CdPb3Ga4O10 [P1, no. 1]
functional: SevenNet-0 (machine-learned potential)
B_0: 30 GPa

HfTaSi2C4 [P3m1]
functional: r²SCAN
formation enthalpy: -0.17 eV per atom

HfTiNbN3 [I4mm, no. 107], 1.5 GPa
functional: r²SCAN
length of lattice vector a: 3.104 Å
lattice constant c: 13.34 Å
ρ_calc: 9.337 g/cm^3
⟨d_NN⟩: 2.137 Å
minimum distance from Ti to its nearest neighbors: 2.125 Å
largest Ti–ligand distance in the first coordination shell: 2.345 Å

Sr2CuIn3 [Cm, no. 8]
functional: HISS
theoretical bandgap: 0.00 eV

Cs2SrMgBr6 [Fm-3m, no. 225]
functional: HSE06
theoretical E_g^dir: 5.220 eV

HfTiTe6 [Pm, no. 6]
functional: r²SCAN+D3(BJ)
remark: without LO-TO splitting
highest-frequency Γ mode without LO–TO splitting: 256 cm⁻¹

Zr3Al [Pmmn], on the lattice of Zr3Sn
functional: r²SCAN
ρ(300 K): 119.5 μΩ·cm
measured: unstrained Zr3Al (Pm-3m): resistivity = 93 μΩ cm (293 K)

KZn4P2As [P4/mmm, no. 123]
functional: PBEsol
remark: doubtful: the gap is so narrow that the bands may be inverted
m_h* (harmonic average over directions): 0.502 m₀

LaAgTe [P4/nmm, no. 129], ε = +1.5% along [100], all other strain components zero
functional: PET-MAD-S 1.6 (machine-learned potential)
softest optical mode frequency at q = 0 (negative if unstable): 26.36 cm⁻¹

RbNaAg4Au2S4 [C2/m, no. 12]
functional: SevenNet-l3i5 (machine-learned potential)
cell volume per atom: 30.8 Å³ per atom

TaNb6In [Pm-3, no. 200]
functional: PBEsol
cell volume per atom: 18.0 Å³ per atom

La4ZrPb3O4 [I4mm, no. 107]
functional: BLYP
theoretical bandgap: 0.00 eV